Simulation summary

zincblende indium monophosphide, Ru interstitial by r²SCAN+rVV10 with HSE06 band edges (remark: a lower state may be missing; less sure for a partly filled d or f shell; a charge may not be stable) -> transition level above valence band (+2/+1) 0.22 eV, transition level below conduction band (+2/+1) 1.20 eV
zircon (ZrSiO₄), O vacancy defect, in its lowest form at each charge by DD-r²SCAN (remark: not checked against measurements) -> transition level above valence band (+2/0) 4.02 eV, pressure coefficient of the transition level's height above the valence band (+2/0) -17 meV/GPa, pressure coefficient of the transition level's depth below the conduction band (+2/0) 44 meV/GPa
4H-carborundum, defect pair of a C antisite on the Si site and F substituting for C, in its lowest form at each charge by DFT-r2SCAN (remark: not checked against measurements) -> transition level above valence band (+2/+1) 1.24 eV, pressure coefficient of the transition level's height above the valence band (+2/+1) 6 meV/GPa, pressure coefficient of the transition level's depth below the conduction band (+2/+1) -4 meV/GPa
interstitial oxygen in amorphous indium gallium zinc oxide (In:Ga:Zn = 1:2:1), at a site where it rests at charge 0 as a peroxide ion, with O bonded to Ga at 1.93 Å, Zn at 2.11 Å, and O bonded to Ga at 1.93 Å, In at 2.23 Å by DFT-r2SCAN (remark: a learned potential made the glass; not checked against measurements, and a related check on crystals missed; one site in one model) -> transition level above valence band (0/-2) 0.70 eV
C on Se's site beside a vacancy of Se across the layer in free-standing monolayer 2H-WSe₂ by rev-vdW-DF2 (remark: such values missed their lab check) -> transition level above valence band (0/-1) 1.43 eV, transition level below conduction band (0/-1) 0.17 eV, transition level relative to the vacuum level (0/-1) -3.88 eV
alpha-aluminum trifluoride in #167, Zr substituting for Al by DFT-HSE06 (remark: less sure for a partly filled d or f shell; a charge may not be stable; the host's gap may be too narrow; this method missed its lab check) -> transition level above valence band (-1/-2) 10.53 eV, transition level below conduction band (-1/-2) 0.01 eV
alpha-quartz silicon(IV) oxide, Se substituting for O, net spin 1 μB at charge +1 and 0 μB at charge 0 by HISS (remark: this method missed its lab check) -> transition level above valence band (+1/0) 2.77 eV, transition level below conduction band (+1/0) 6.21 eV
LiNbO3-type lithium metatantalate, P substituting for O by r²SCAN with HSE06 band edges (remark: the host's gap is unsure; this method missed its lab check) -> transition level above valence band (+5/+3) 3.08 eV, transition level below conduction band (+5/+3) 2.36 eV, transition level above valence band (+3/-1) 3.94 eV, transition level below conduction band (+3/-1) 1.49 eV
baddeleyite-type hafnium dioxide, Be substituting for Hf, net spin 0 μB at charge 0 and 1 μB at charge -1, in a metastable form at charge -1 by DFT-HSE06 (remark: it has rearranged away from the named sites; the same atoms are lower as another defect; one charge is never the lowest (negative U)) -> transition level above valence band (0/-1) 1.95 eV, transition level below conduction band (0/-1) 3.77 eV
beta-trisilicon tetranitride in #176, Au interstitial by DD-RSH-CAM (remark: a lower state may be missing; spin-orbit coupling matters here, and is left out; less sure for a partly filled d or f shell; a charge may not be stable; this method missed its lab check) -> transition level above valence band (+1/0) 4.15 eV, transition level below conduction band (+1/0) 2.74 eV, transition level above valence band (0/-1) 4.35 eV, transition level below conduction band (0/-1) 2.53 eV
Sn_S in free-standing puckered monolayer SnS by r²SCAN+rVV10 with spin–orbit coupling (remark: such values missed their lab check) -> transition level above valence band (+1/0) 0.40 eV, transition level below conduction band (+1/0) 1.38 eV, transition level relative to the vacuum level (+1/0) -4.56 eV, transition level above valence band (0/-1) 1.18 eV, transition level below conduction band (0/-1) 0.60 eV, transition level relative to the vacuum level (0/-1) -3.78 eV
added Mo atom in a-TiO₂, mean over cells' lowest sites by DFT-r2SCAN (remark: not checked against measurements; a learned potential made the glass; charge or spin leaves the guest in some cells) -> transition level above valence band (+5/+4) 2.22 eV, transition level above valence band (+4/+3) 2.42 eV
tetragonal barium titanium oxide, N substituting for O, on the 2c site with 2 Ti neighbours at a mean 1.99 Å by G0W0 from r²SCAN + r²SCAN relaxation energies (remark: the perfect host is probably unstable at 0 K; a charge may not be stable; the host's gap is unsure; not converged with the cell's size; not checked against measurements) -> transition level above valence band (+4/+3) 0.86 eV
trigonal Te in P3121, O on Te's site by r²SCAN+rVV10 with HSE06 band edges (remark: an unsure finite-size correction; a charge may not be stable; spin-orbit coupling matters here, and is left out; this method missed its lab check) -> transition level above valence band (0/-2) 0.46 eV, transition level below conduction band (0/-2) 0.15 eV
indium gallium zinc oxide (InGaZnO₄) in #10, S substituting for O, with its cations ordered, on the O site with 2 Ga + 2 Zn neighbours at a mean 2.03 Å, net spin 0 μB at charge +2 and 1 μB at charge +1, in a metastable form at charge +2 by DD-r²SCAN (remark: one charge is never the lowest (negative U)) -> transition level above valence band (+2/+1) 1.43 eV, transition level below conduction band (+2/+1) 2.65 eV
cubic boron monoarsenide, F interstitial by DFT-HSE06 (remark: a lower state may be missing; this method missed its lab check) -> transition level above valence band (+1/0) 0.77 eV, transition level below conduction band (+1/0) 1.06 eV, transition level above valence band (0/-1) 1.06 eV, transition level below conduction band (0/-1) 0.77 eV
hafnium zirconate (HfZrO₄) in #65, Er substituting for Zr by DD-RSH-CAM (remark: a lower state may be missing; the carriers may be the host's own; a charge may not be stable; this method missed its lab check; 4f levels left out) -> transition level above valence band (+1/0) 0.82 eV, transition level below conduction band (+1/0) 5.63 eV
wurtzite gallium mononitride, Mo substituting for Ga, net spin 0 μB at charge +3 and 1 μB at charge +2 by DFT-r2SCAN (remark: this method missed its lab check) -> transition level above valence band (+3/+2) 0.46 eV, transition level below conduction band (+3/+2) 1.90 eV
interstitial Ir impurity in hydrogenated silicon nitride dielectric (amorphous SiN:H, [H] = 20 at.%), mean over cells' lowest sites by HSE06 on r²SCAN geometries (remark: not checked against measurements; the glass is a bond-switching model) -> transition level above valence band (+3/+1) 0.54 eV, transition level above valence band (+1/-1) 2.33 eV
β-Ga2O3 in C2/m, B on Ga's site, on the 4i site with 4 O neighbours at a mean 1.85 Å by DD-RSH-CAM (remark: the host's gap may be too wide) -> transition level above valence band (+1/0) 2.25 eV, transition level below conduction band (+1/0) 3.50 eV
zincblende GeSi, Si vacancy defect, an ordered alloy, in its lowest form at each charge by DFT-r2SCAN (remark: the spin is unsure; not checked against measurements) -> transition level above valence band (0/-1) 0.29 eV, pressure coefficient of the transition level's height above the valence band (0/-1) 25 meV/GPa, pressure coefficient of the transition level's depth below the conduction band (0/-1) -42 meV/GPa
wurtzite AlN in P63mc, interstitial Pd by r²SCAN with HSE06 band edges (remark: a lower state may be missing; less sure for a partly filled d or f shell; the host's gap may be too narrow) -> transition level above valence band (+1/0) 1.92 eV, transition level below conduction band (+1/0) 3.68 eV
Na substituting for Mo in free-standing monolayer 2H-MoS₂ by r²SCAN+rVV10 with spin–orbit coupling (remark: such values missed their lab check) -> transition level above valence band (-1/-2) 1.94 eV, transition level below conduction band (-1/-2) -0.21 eV, transition level relative to the vacuum level (-1/-2) -4.19 eV
diamond cubic Si in Fd-3m, Se on Si's site by G0W0 from r²SCAN + r²SCAN relaxation energies (remark: not converged with the cell's size; not checked against measurements) -> transition level above valence band (+2/+1) 0.56 eV, transition level above valence band (+1/0) 1.03 eV [expt.: Si (Fd-3m): defect level below the conduction band = 0.3 eV (for Se, double donor, D0 to D+, DLTS), defect level below the conduction band = 0.3 eV (for Se, donor, thermal ionisation energy)]